## 4H polytype of SiC (P6₃mc) with gallium substituted for 2.08% of its carbon atoms (1.0×10²¹ dopants per cm³), periodic array of neutral dopants, site beside 4 Si (hexagonal), at the undoped r2SCAN lattice, site symmetry 3m, no spin-orbit coupling
HSE06 on r²SCAN geometries results
remark: not checked against measurements; another form is close in energy, and other methods may prefer it; the valence band edge is ill-defined
calculated mean energy of the majority-spin Ga p level in the gap (above the valence band edge): 0.69 eV
calculated bottom of the majority-spin Ga p level in the gap (above the valence band edge): 0.62 eV
calculated top of the majority-spin Ga p level in the gap (above the valence band edge): 0.80 eV
filling of the majority-spin Ga p level in the gap: 100 %
share on Ga of the majority-spin Ga p level in the gap: 29 %